DFT results

crystal, case, functional, remark, result
"a-InGaZnO4 (low density, 5.53 g/cc)", "O atom (bonded to 2 In, 1 Ga and 1 Zn at 1.87 to 2.41 Å), pristine, quenched model 4", r²SCAN, such values missed their lab check; a learned potential made the glass, electric quadrupole coupling constant C_Q of the O-17 nucleus -2.35 MHz; η_Q 0.41
monoclinic ZrO2, "substitutional lanthanum on the zirconium site, charge +1, spin 1, about C1 symmetry, nucleus: O with 1 O at 2.11 Å and 4 Zr at 2.22 to 2.45 Å, 2.11 Å from the atom with the most spin", r²SCAN on HSE06 geometries, "a lower, rearranged state exists; in a test radical the isotropic part was over 25% off the all-electron value", "isotropic ¹⁷O HFCC -45.2 MHz; axial component of the ¹⁷O hyperfine tensor, (A∥ − A_iso)/2 -34.2 MHz"
SiOC(CH3)(CHC(CH3)(O)) adsorbed on Ru(10-11), -, rev-vdW-DF2, -, net atoms-in-molecules (AIM) charge of the adsorbate -0.28 e; ΔΦ upon adsorption (1 adsorbate per 0.93 nm²) -0.63 eV; maximum harmonic vibrational wavenumber of the adsorbate 3047 cm-1
scission of surface-bound COH into surface-bound OH and a carbon adatom on Rh(111), -, optB88-vdW//rev-vdW-DF2, not checked against measurements, "reaction energy relative to isolated adsorbed species, without coadsorbate interactions 0.53 eV"